Calculated properties

[hybrid DFT (HSE06)] GaPd14Cr [P4/mmm, tetragonal], neutral V_Pd defect (site 3 of 5), 32-atom cell, chemical potentials of the pure elements (remark: doubtful: it includes the strain energy of another functional's geometry): ΔE_f = 1.48 eV
[rev-vdW-DF2] Ga2AuPdSr [Cmme, orthorhombic], neutral V_Pd defect, 30-atom cell, chemical potentials of the pure elements (remark: doubtful: it includes the strain energy of another functional's geometry): ΔE_f = 1.21 eV